1. FeCuN in P4/nmm, at 8 GPa: r2SCAN total magnetic moment per atom 1.15 μB per atom
2. ScInSb$_2$Se$_6$ in R3m: optB88-vdW calculated direct band gap 0.561 eV
3. LaHfNi2Ge2 in P-3m1: PBEsol density of electronic states g(E) within roughly 0.2 eV on either side of the Fermi level 0.576 states/eV per atom, Hill shear modulus 65.02 GPa, Young's modulus (Voigt–Reuss–Hill average) 165.5 GPa, c$_{11}$ 238.0 GPa, c$_{12}$ 83.19 GPa, c$_{13}$ 75.96 GPa
4. Ga7P3As3Sb in R3m, +2.4% uniaxial strain along [0001], other dimensions held: MACE-MPA-0 (machine-learned potential) (remark: without LO-TO splitting) ω$_{max}$(Γ) 340 cm^-1
5. ZrTiSnS$_6$ in Cm: rVV10 atomic volume 22.5 Å3/atom
6. ZrAu2Al in Immm: r2SCAN unit-cell edge length a 4.684 Å, b-axis length 4.686 Å, lattice parameter c 6.580 Å, mass density 11.78 g/cm3, mean nearest-neighbour distance 2.862 Å, average distance between Au and its 8 nearest neighbours 2.862 Å
7. Ru$_4$CN$_2$O in P2/m: HSE12s calculated VBM–CBM gap 0.00 eV
8. LiAgGa$_2$Te$_4$ in I-4, +3.6% uniaxial strain along [110]: PET-OMat-S (machine-learned potential) energy relative to the unstrained structure 4.425 meV atom⁻¹, applied uniaxial stress (σ > 0 for tension) 1.219 GPa
9. Mg$_2$Zn$_3$SeTe$_4$ in R3m: HSE06 calculated VBM–CBM gap 2.21 eV
10. Zn3CdC4N8 in R-3m: r2SCAN m$_h$* (harmonic average over directions) 0.759 mₑ, alloy formation enthalpy from the R-3m parent compounds CdCN$_2$ and ZnCN$_2$ 15.96 meV atom⁻¹
11. HgAl2 in Fm-3m: PBEsol density of electronic states g(E) within roughly 0.2 eV on either side of the Fermi level 0.273 states/eV per atom, mean carrier speed at the Fermi energy 10.48 10⁵ m/s
12. MgB$_2$GeO$_6$ in R-3: r2SCAN formation energy from the elements -2.52 eV atom⁻¹
13. BaCa$_5$Sr$_2$Ta$_4$O$_{18}$ in P-6: PBEsol electron effective mass 1.51 mₑ
14. Sr$_2$PdIn$_3$ in Cm: PBEsol formation energy from the elements -0.57 eV atom⁻¹
15. A15 V$_3$Ga: LDA (VWN) density of electronic states g(E) within roughly 0.2 eV on either side of the Fermi level 1.875 states/eV per atom
16. YNi$_2$GeSb in I4mm: r2SCAN mass density 7.548 g/cm3, mean nearest-neighbour distance 2.516 Å, unit-cell edge length a 4.148 Å, lattice parameter c 10.25 Å, average of the 5 shortest interatomic distances from the Sb site 2.529 Å